Crystal  Space group  Method  Remark  Calculated energy gap of the non-polar reference [eV]
YZrF₇  P2₁, no. 4  r²SCAN  -  6.80
AuBrF6  P21  r²SCAN+rVV10  -  2.39
Sc₃GaS₆  Cmc2₁, no. 36  r²SCAN  -  1.08
CH₆ClN₂NaO₂  Pmn2₁, no. 31  r²SCAN+rVV10  -  4.53
AgCrSe2  R3m  r²SCAN  -  0.79
CsZnPO₄  Pna2₁, no. 33  r²SCAN  -  4.79
4H-SnSe2  P63mc  r²SCAN+rVV10  -  0.52
Na₂SiO₃  Cmc2₁, no. 36  r²SCAN  -  4.42
ordered Mg₀.₂₅Zn₀.₇₅O  Cm, no. 8  r²SCAN  -  1.99
K₂ZnP₄O₁₂  Cc, no. 9  r²SCAN  -  5.77
NaNdFeWO₆  P2₁, no. 4  r²SCAN+U  4f levels left out  1.80
Nb(O₂)F₅  Imm2, no. 44  r²SCAN+rVV10  -  1.98